wurtzite CoO(0001) with 5.7 bridging OH per nm² (a model of cobalt's native oxide), reaction O-H* + Hf(NMe2)4 → O-Hf(NMe2)3* + HNMe2 (Hf(NMe2)4 = tetrakis(dimethylamido)hafnium) at a full inhibitor layer of aniline (bound by aniline + OH* → C6H6N* + H2O; 3.6 per nm²), less one molecule per cell,, 1.40 nm² cell by r2SCAN+rVV10 (remark: the reference layer relaxed to a lower form) -> reacting H···N separation at the transition state 1.34 Å, reacting Hf···O separation at the transition state 2.15 Å, reacting O···H separation at the transition state 1.18 Å, reacting Hf···N separation at the transition state 2.27 Å